Calculated properties

Calculations on Au₃Bi₂Ge₂ (space group C2/m, monoclinic) with r2SCAN+rVV10 yield a second-order elastic constant C44 of 10.3 GPa, a second-order elastic constant C55 of 13.4 GPa, a second-order elastic constant C66 of 6.6 GPa, a second-order elastic constant C15 of -14.8 GPa, a second-order elastic constant C25 of -11.7 GPa and a second-order elastic constant C35 of -0.3 GPa.
With DFT-r2SCAN, we obtain for Cs₂HfMo₃O₁₂ (space group C2/c, monoclinic) a second-order elastic constant C44 of 23.0 GPa, a second-order elastic constant C55 of 12.1 GPa, a second-order elastic constant C66 of 7.1 GPa, a second-order elastic constant C15 of 0.3 GPa, a second-order elastic constant C25 of -3.2 GPa and a second-order elastic constant C35 of -6.0 GPa.